First-principles data

compound; functional; remark; n-SBH [eV]; p-SBH [eV]
HfOs/3C-SiC(001) Schottky junction; r²SCAN with HSE06 band edges; this method failed its lab check; 0.46; 1.76